First-principles data

Task: estimate the r2SCAN+rVV10 result for a single Mn adatom on Si(100)-(2×1), with one Cl on each dimer atom (remark: may depend on the cell and k-mesh).
Answer: nearest Si neighbor distance in the transition-state geometry of the most favorable hop 2.31 Å, perpendicular height at the transition state for the most favourable hop, referenced to the clean surface's highest atom -1.94 Å and magnitude of the adatom's Hirshfeld magnetic moment (spin only) at the easiest hop's transition state 3.79 μ_B